Simulation summary

[PBE0-D3(BJ)/SMD//B3LYP-D4 with 12 explicit outer waters] the aqueous equilibrium [Cu(H2O)6]²⁺ + C3H10N2 ⇌ [Cu(C3H10N2)(H2O)3]²⁺ + 3 H2O, ligand, in any protonation state: 1,3-diaminopropane (remark: the same calculation in ωB97M-V/SMD missed its lab check; the method's mean absolute error on like measurements is 2.2 log units): log K for binding at 25 °C = 17.2
[ωB97M-V/SMD//B3LYP-D4 with 12 explicit outer waters] displacement of 2 H₂O from [Cd(H₂O)₇]²⁺(aq) by CH₂N₅⁻(aq) to form [Cd(CH₂N₅)(H₂O)₅]⁺(aq), ligand, in any protonation state: 5-aminotetrazolate (remark: this method missed its lab check; the method's mean absolute error on like measurements is 1.8 log units): log K for binding at 25 °C = 5.3, standard Gibbs free energy of reaction at 25 °C = -30.5 kJ/mol